Computed values

the reaction Mo(N(CH3)2)4* → Mo(N(CH3)2)3* + N(CH3)2* on Mo(110) precovered with 3.4 N(CH3)2 per nm² (1.75 nm² cell) was studied in harmonic transition-state theory on rev-vdW-DF2 (remark: this method missed its lab check on clean surfaces' barriers; may be too fast, as any rise to the separated fragments isn't counted), where its 200 °C forward rate constant, log10(k/s⁻¹) equals 8.9, its 300 °C forward rate constant, log10(k/s⁻¹) equals 9.6, its 400 °C forward rate constant, log10(k/s⁻¹) equals 10.1 and its log10 γ (reaction probability per gas-phase collision with the surface, no blocking by the layer, 300 °C) equals -6.7.

Within harmonic transition-state theory on optB88-vdW//rev-vdW-DF2, the Ru(10-15) surface reaction C2(ad) → 2 C(ad) (remark: the same calculation in rev-vdW-DF2 missed its lab check on barriers) is found to have a 200 °C forward rate constant, log10(k/s⁻¹) of -5.2, a 300 °C forward rate constant, log10(k/s⁻¹) of -2.1, a 400 °C forward rate constant, log10(k/s⁻¹) of 0.1 and a common logarithm of the rate constant of the back reaction in s⁻¹ per site, at 300 °C and unit coverages of -0.1.